According to HSE06@PBE, monoclinic SnZrPb2O6 in Pm has a calculated smallest direct gap of 3.806 eV.
According to EAM (force field), monoclinic Pd8Pt3Fe in P2/m has an atomic volume of 14.4 Å³ per atom.